Computed values

Q: What does DFT-r2SCAN give for ordered Zn0.5Hg0.5S0.25Se0.25Te0.5 [Fmm2]?
A: The E_f is -0.43 eV atom⁻¹.